Q: What does PBE+D3(BJ) give for Mo2S7SeW2 in Pm?
A: The unit cell dimension a is 5.482 Å, the b is 3.168 Å and the lattice constant c is 12.20 Å.

Q: What does PBEsol give for a (001) film of NiCu6 (about 8 Å thick ({311} on the underlying cubic axes))?
A: The unit cell dimension a is 2.510 Å, the b is 8.320 Å, the average nearest-neighbor distance is 2.469 Å and the z_max − z_min of the atomic positions is 6.286 Å.

Task: estimate the PBE result for Cd on the In site (Cd_In) in 2H-CuInO2 in P63/mmc (site fraction 1/8).
Answer: unit cell dimension a 3.354 Å, lattice constant c 11.67 Å, mean dopant–neighbour distance over the 6 closest atoms 2.314 Å and lattice volume change on a per-atom basis 0.787 %

Q: What does PBEsol give for Al on the Ge site (Al_Ge) (site 1 of 3) in Ge3N8Sn3 in Pm (site fraction 1/6)?
A: The unit cell dimension a is 8.427 Å, the b is 3.250 Å, the lattice constant c is 8.463 Å, the mean dopant–neighbour distance over the 4 closest atoms is 1.880 Å and the lattice volume change on a per-atom basis is 0.744 %.